Computed values

With SevenNet-l3i5 (machine-learned potential), we obtain for rhombohedral In<sub>4</sub>PAsSb<sub>2</sub> (space group R3m, rhombohedral) an average volume per atom of 32.3 Å^3/atom. Calculations on tetragonal Fe (space group I4/mmm, tetragonal) (-1% biaxial strain in the (001) plane) with DFT-PBE yield a DOS near E<sub>F</sub> (about ±0.4 eV) of 1.220 states/eV per atom, a largest local magnetic moment (spin contribution) of 1.590 μB, an energy relative to the unstrained structure of 3.350 meV atom⁻¹ and an avg. in-plane stress (+ = tension) of -5.035 GPa. When unstrained Fe (fcc, Fm-3m) is measured, the ordered moment is 0.7 μB (for Fe, metastable fcc phase). With DFT-PBEsol, we obtain for cubic Co<sub>2</sub>Zr (space group Fd-3m, cubic) (on the lattice of TiCo2) an average nearest-neighbor distance of 2.447 Å and a mean distance between the zirconium site and the 16 closest atoms of 2.743 Å. Calculations on Sc4CdSnC2 (space group P-6m2) with SevenNet-l3i5 (machine-learned potential) (remark: without LO-TO splitting) yield a highest-frequency Γ mode without LO–TO splitting of 504 cm⁻¹. With DFT (LDA), we obtain for cubic Sc<sub>2</sub>IrLi (space group Fm-3m, cubic) a DOS near E<sub>F</sub> (about ±0.2 eV) of 0.623 states/eV per atom and a Fermi-surface average of v<sub>F</sub> of 4.062 10⁵ m/s. Calculations on tetragonal Hf<sub>2</sub>SiN<sub>4</sub> (space group I-42d, tetragonal) (+2.4% biaxial strain in the (001) plane, other dimensions held) with DFT-PBE yield a conduction-band effective mass of 0.66 m_0. With DFT-PBEsol, we obtain for trigonal ScInAg<sub>2</sub>O<sub>4</sub> (space group P-3m1, trigonal) (+1% biaxial strain in the (0001) plane) an energy relative to the unstrained structure of 1.572 meV atom⁻¹ and an avg. in-plane stress (+ = tension) of 2.091 GPa. Calculations on tetragonal Nb<sub>3</sub>Ca<sub>2</sub>NaO<sub>10</sub> (space group P4/mmm, tetragonal) with DFT-PBEsol (remark: doubtful) yield a directionally averaged hole effective mass (harmonic mean) of 2.342 m_0. Calculations on monoclinic Zr<sub>2</sub>HfN<sub>3</sub> (space group P2/m, monoclinic) (-1.5% biaxial strain in the (001) plane) with SevenNet-0 (machine-learned potential) yield an average volume per atom of 11.9 Å^3/atom. Calculations on trigonal GaIn<sub>2</sub>Cu<sub>3</sub>O<sub>6</sub> (space group P-3m1, trigonal) with PBEsol+U yield a θ<sub>D</sub> from elastic constants of 335.2 K. With DFT-PBE, we obtain for monoclinic GeSiO<sub>4</sub> (space group P2<sub>1</sub>/c, monoclinic) (-1% uniaxial strain along [100]) a calculated minimum direct band gap of 2.860 eV. With DFT-PBEsol, we obtain for Mg3ScGaO6 (space group R3m) (+1.5% shear strain between [1-100] and [0001]) a conduction-band effective mass of 0.47 m_0.